First-principles data

| Crystal | Symmetry | Functional | Shear modulus [GPa] | Young's modulus [GPa] |
|---|---|---|---|---|
| PaPt$_5$Si | P4/mmm | r2SCAN | 38 | 107 |
| NaCuSe | Pnma | r2SCAN | 8 | 21 |
| LaInTiO5 | Pnma | r2SCAN | 50 | 133 |
| magnesium ditantalate | P321 | r2SCAN | 77 | 198 |